Calculated properties

* triclinic Sb17S27 (P1, No. 1): r2SCAN+rVV10 states at the Fermi level per eV per atom of its element (Sb 5s) 0.093, states at the Fermi level per eV per atom of its element (Sb 5p) 0.029, states at the Fermi level per eV per atom of its element (S 3p) 0.17
* orthorhombic LiNb2O4 (Pnnm, No. 58): r2SCAN states at the Fermi level per eV per atom of its element (Nb 4d) 1.23, states at the Fermi level per eV per atom of its element (O 2p) 0.16
* orthorhombic ScZrP (Pnma, No. 62): r2SCAN states at the Fermi level per eV per atom of its element (Sc 3d) 1.01, states at the Fermi level per eV per atom of its element (Zr 4d) 0.65, states at the Fermi level per eV per atom of its element (P 3p) 0.071
* orthorhombic Ag2SnTe3 (Imm2, No. 44): r2SCAN+rVV10 states at the Fermi level per eV per atom of its element (Ag 4d) 0.037, states at the Fermi level per eV per atom of its element (Sn 5s) 0.034, states at the Fermi level per eV per atom of its element (Sn 5p) 0.035, states at the Fermi level per eV per atom of its element (Te 5s) 0.004, states at the Fermi level per eV per atom of its element (Te 5p) 0.12
* monoclinic ordered La3Mg1.5Zn0.5 (P21/m, No. 11): r2SCAN states at the Fermi level per eV per atom of its element (La 5d) 1.29, states at the Fermi level per eV per atom of its element (La 4f) 0.11, states at the Fermi level per eV per atom of its element (Zn 3d) 0.017
* orthorhombic PuGa4 (Imma, No. 74): r2SCAN states at the Fermi level per eV per atom of its element (Pu 6d) 0.26, states at the Fermi level per eV per atom of its element (Pu 5f) 1.33, states at the Fermi level per eV per atom of its element (Ga 4s) 0.036, states at the Fermi level per eV per atom of its element (Ga 4p) 0.15
* BaMgAlGe2 (I-4m2): r2SCAN states at the Fermi level per eV per atom of its element (Ba 5d) 0.35, states at the Fermi level per eV per atom of its element (Al 3p) 0.17, states at the Fermi level per eV per atom of its element (Ge 4s) 0.058, states at the Fermi level per eV per atom of its element (Ge 4p) 0.54
* tetragonal Pd5AuAl (P4/mmm, No. 123): r2SCAN states at the Fermi level per eV per atom of its element (Pd 4d) 0.44, states at the Fermi level per eV per atom of its element (Au 5d) 0.16, states at the Fermi level per eV per atom of its element (Al 3p) 0.20
* monoclinic LaRuP2 (P21/m, No. 11): r2SCAN states at the Fermi level per eV per atom of its element (La 5d) 0.66, states at the Fermi level per eV per atom of its element (La 4f) 0.082, states at the Fermi level per eV per atom of its element (Ru 4d) 0.45, states at the Fermi level per eV per atom of its element (P 3p) 0.15
* tetragonal ordered LaIn0.5Ga2Al1.5 (P-4m2, No. 115): r2SCAN states at the Fermi level per eV per atom of its element (Al 3p) 0.18
* tetragonal Zr2Ru5GaB2 (P4/mbm, No. 127): r2SCAN states at the Fermi level per eV per atom of its element (Zr 4d) 0.44, states at the Fermi level per eV per atom of its element (Ru 4d) 0.80, states at the Fermi level per eV per atom of its element (Ga 4s) 0.006, states at the Fermi level per eV per atom of its element (Ga 4p) 0.19, states at the Fermi level per eV per atom of its element (B 2p) 0.097
* tetragonal Y2Sn3 (P4/m, No. 83): r2SCAN states at the Fermi level per eV per atom of its element (Y 4d) 0.45, states at the Fermi level per eV per atom of its element (Sn 5s) 0.043, states at the Fermi level per eV per atom of its element (Sn 5p) 0.28
* monoclinic MnTi5N6 (C2/m, No. 12): r2SCAN states at the Fermi level per eV per atom of its element (Mn 3d) 0.23, states at the Fermi level per eV per atom of its element (Ti 3d) 0.73, states at the Fermi level per eV per atom of its element (N 2p) 0.11
* orthorhombic Y2NiIrIn4 (Amm2, No. 38): r2SCAN states at the Fermi level per eV per atom of its element (Y 4d) 0.77, states at the Fermi level per eV per atom of its element (Ni 3d) 0.41, states at the Fermi level per eV per atom of its element (Ir 5d) 0.40, states at the Fermi level per eV per atom of its element (In 5s) 0.041, states at the Fermi level per eV per atom of its element (In 5p) 0.39
* hexagonal YPdSn (P-62m, No. 189): r2SCAN states at the Fermi level per eV per atom of its element (Y 4d) 0.63, states at the Fermi level per eV per atom of its element (Pd 4d) 0.39, states at the Fermi level per eV per atom of its element (Sn 5s) 0.021, states at the Fermi level per eV per atom of its element (Sn 5p) 0.50
* monoclinic Sr3AgGa3 (C2/m, No. 12): r2SCAN states at the Fermi level per eV per atom of its element (Sr 4d) 0.57, states at the Fermi level per eV per atom of its element (Ag 4d) 0.068, states at the Fermi level per eV per atom of its element (Ga 4s) 0.026, states at the Fermi level per eV per atom of its element (Ga 4p) 0.93
* orthorhombic Fe3RhPd4 (Pmma, No. 51): r2SCAN states at the Fermi level per eV per atom of its element (Fe 3d) 0.52, states at the Fermi level per eV per atom of its element (Rh 4d) 0.89, states at the Fermi level per eV per atom of its element (Pd 4d) 0.28
* BaPt5Si3 (Cmcm): r2SCAN states at the Fermi level per eV per atom of its element (Ba 5d) 0.32, states at the Fermi level per eV per atom of its element (Pt 5d) 0.27, states at the Fermi level per eV per atom of its element (Si 3p) 0.31
* monoclinic Ba3SiF (C2/m, No. 12): r2SCAN+rVV10 states at the Fermi level per eV per atom of its element (Ba 5d) 0.40, states at the Fermi level per eV per atom of its element (Si 3p) 0.13, states at the Fermi level per eV per atom of its element (F 2p) 0.012
* tetragonal ZrCrPt6 (P4/mmm, No. 123): r2SCAN states at the Fermi level per eV per atom of its element (Zr 4d) 0.27, states at the Fermi level per eV per atom of its element (Cr 3d) 1.45, states at the Fermi level per eV per atom of its element (Pt 5d) 0.80
* hexagonal Y5Pt3 (P63/mcm, No. 193): r2SCAN states at the Fermi level per eV per atom of its element (Y 4d) 1.06, states at the Fermi level per eV per atom of its element (Pt 5d) 0.14
* tetragonal Hf2FeCoIr2Al2 (P-4m2, No. 115): r2SCAN states at the Fermi level per eV per atom of its element (Hf 5d) 0.12, states at the Fermi level per eV per atom of its element (Fe 3d) 0.10, states at the Fermi level per eV per atom of its element (Co 3d) 0.18, states at the Fermi level per eV per atom of its element (Ir 5d) 0.10, states at the Fermi level per eV per atom of its element (Al 3p) 0.099
* hexagonal InHf4N2S (P-6m2, No. 187): r2SCAN states at the Fermi level per eV per atom of its element (In 5s) 0.018, states at the Fermi level per eV per atom of its element (In 5p) 0.16, states at the Fermi level per eV per atom of its element (Hf 5d) 0.48, states at the Fermi level per eV per atom of its element (N 2p) 0.068, states at the Fermi level per eV per atom of its element (S 3p) 0.042
* Ti3Ta (Imm2): r2SCAN states at the Fermi level per eV per atom of its element (Ti 3d) 0.97, states at the Fermi level per eV per atom of its element (Ta 5d) 0.75
* Ba3Ru2O7 (Cmmm): r2SCAN+rVV10 states at the Fermi level per eV per atom of its element (Ba 5d) 0.023, states at the Fermi level per eV per atom of its element (Ru 4d) 0.67, states at the Fermi level per eV per atom of its element (O 2p) 0.080
* Sc12ZnIn3 (P4/mmm): r2SCAN states at the Fermi level per eV per atom of its element (Sc 3d) 0.82, states at the Fermi level per eV per atom of its element (Zn 3d) 0.014, states at the Fermi level per eV per atom of its element (In 5s) 0.004, states at the Fermi level per eV per atom of its element (In 5p) 0.16
* tetragonal Mg3FePt4 (P4/mmm, No. 123): r2SCAN states at the Fermi level per eV per atom of its element (Fe 3d) 0.68, states at the Fermi level per eV per atom of its element (Pt 5d) 0.17
* CrNiPt2 (P4/mmm): r2SCAN states at the Fermi level per eV per atom of its element (Cr 3d) 0.94, states at the Fermi level per eV per atom of its element (Ni 3d) 0.86, states at the Fermi level per eV per atom of its element (Pt 5d) 0.45
* orthorhombic LaYCu4 (Immm, No. 71): r2SCAN states at the Fermi level per eV per atom of its element (La 5d) 0.89, states at the Fermi level per eV per atom of its element (La 4f) 0.11, states at the Fermi level per eV per atom of its element (Y 4d) 0.85, states at the Fermi level per eV per atom of its element (Cu 3d) 0.064
* monoclinic Pd2Au2In (C2/m, No. 12): r2SCAN states at the Fermi level per eV per atom of its element (Pd 4d) 0.31, states at the Fermi level per eV per atom of its element (Au 5d) 0.10, states at the Fermi level per eV per atom of its element (In 5s) 0.12, states at the Fermi level per eV per atom of its element (In 5p) 0.39
* orthorhombic AuZnIn2 (Amm2, No. 38): r2SCAN states at the Fermi level per eV per atom of its element (Au 5d) 0.069, states at the Fermi level per eV per atom of its element (Zn 3d) 0.008, states at the Fermi level per eV per atom of its element (In 5s) 0.098, states at the Fermi level per eV per atom of its element (In 5p) 0.34
* orthorhombic Zr6In5Al (Immm, No. 71): r2SCAN states at the Fermi level per eV per atom of its element (Zr 4d) 0.88, states at the Fermi level per eV per atom of its element (In 5s) 0.023, states at the Fermi level per eV per atom of its element (In 5p) 0.17, states at the Fermi level per eV per atom of its element (Al 3p) 0.17